DFT results

Calculations on gaseous W(NMe2) (name: (dimethylamido)tungsten) with PBE0-D3(BJ)//ωB97X-D3(BJ) yield a ΔE_elec(sextet − quartet) of 0.13 eV.
Calculations on gaseous Mo(allyl) (name: (allyl)molybdenum) with B2GP-PLYP-D3(BJ)//ωB97X-D3(BJ) yield a ΔE_elec(sextet − quartet) of 0.43 eV.
With B2GP-PLYP-D3(BJ)//ωB97X-D3(BJ), we obtain for gaseous RuCl3Br⁻ (quartet, anion of: bromotrichlororuthenium) a ΔE_elec(sextet − quartet) of 0.15 eV and an E_elec(S = 1/2) − E_elec(S = 3/2) of 0.41 eV.
Calculations on gaseous RuF2⁺ (quartet, cation of: ruthenium difluoride) with B2GP-PLYP-D3(BJ)//ωB97X-D3(BJ) yield a ΔE_elec(sextet − quartet) of 0.23 eV.
With ωB97M-V//ωB97X-D3(BJ), we obtain for gaseous Fe(C4H6)⁻ (quartet, anion of: (butadiene)iron) (remark: a ground state's spin is unsure; spin-contaminated) a ΔE_elec(sextet − quartet) of 0.17 eV.
Calculations on gaseous CrBr2⁺ (quartet, cation of: chromium dibromide) with B2GP-PLYP-D3(BJ)//ωB97X-D3(BJ) (remark: spin-contaminated) yield a ΔE_elec(sextet − quartet) of 0.51 eV.
With ωB97M-V//ωB97X-D3(BJ), we obtain for gaseous RuClBr3⁻ (quartet, anion of: tribromochlororuthenium) (remark: a ground state's spin is unsure) a ΔE_elec(sextet − quartet) of 0.10 eV and an E_elec(S = 1/2) − E_elec(S = 3/2) of 0.27 eV.
With r2SCAN-D4//ωB97X-D3(BJ), we obtain for gaseous Mo(CO)(NH3)⁻ (quartet, anion of: ammine(carbonyl)molybdenum) a ΔE_elec(sextet − quartet) of 0.22 eV.
Calculations on gaseous Nb(SH)⁻ (quartet, anion of: (sulfanyl)niobium) with ωB97M-V//ωB97X-D3(BJ) (remark: a ground state's spin is unsure) yield a ΔE_elec(sextet − quartet) of 0.12 eV.
With r2SCAN-D4//ωB97X-D3(BJ), we obtain for gaseous NbF⁻ (quartet, anion of: niobium monofluoride) (remark: a ground state's spin is unsure) a ΔE_elec(sextet − quartet) of -0.13 eV.
With B2GP-PLYP-D3(BJ)//ωB97X-D3(BJ), we obtain for gaseous OsI4⁻ (quartet, anion of: osmium tetraiodide) a ΔE_elec(sextet − quartet) of 0.19 eV and an E_elec(S = 1/2) − E_elec(S = 3/2) of 0.09 eV.
With B2GP-PLYP-D3(BJ)//ωB97X-D3(BJ), we obtain for gaseous Mo(NCMe)2⁻ (quartet, anion of: bis(acetonitrile)molybdenum) a ΔE_elec(sextet − quartet) of 0.30 eV.
Calculations on gaseous CoO(OH)2 (name: dihydroxooxocobalt) with ωB97M-V//ωB97X-D3(BJ) yield a ΔE_elec(sextet − quartet) of 0.40 eV.
With B2GP-PLYP-D3(BJ)//ωB97X-D3(BJ), we obtain for gaseous RuCl2Br2⁻ (quartet, anion of: dibromodichlororuthenium) a ΔE_elec(sextet − quartet) of 0.10 eV and an E_elec(S = 1/2) − E_elec(S = 3/2) of 0.33 eV.
With r2SCAN-D4//ωB97X-D3(BJ), we obtain for gaseous RuCl4⁻ (quartet, anion of: ruthenium tetrachloride) a ΔE_elec(sextet − quartet) of 0.18 eV and an E_elec(S = 1/2) − E_elec(S = 3/2) of 0.64 eV.
With PBE0-D3(BJ)//ωB97X-D3(BJ), we obtain for gaseous MoO⁻ (quartet, anion of: molybdenum monoxide) (remark: a ground state's spin is unsure) a ΔE_elec(sextet − quartet) of -0.10 eV.